Computed values

crystal  system  functional  remark  dopant segregation energy relative to the middle of the slab (negative = favorable) [eV per Gd]
free-standing Hf₀.₅Zr₀.₅O₂ slab (parent phase: monoclinic P21/c, orientation: (111), cation layers: 6)  alternating Hf and Zr layers, bare, 2 Gd and 1 V_O per 49 Å² cell with Gd substituted for Hf, dopants in the outermost cation layer  PBEsol on r2SCAN+rVV10 geometries  the same calculation in r2SCAN+rVV10 missed its lab check  -0.993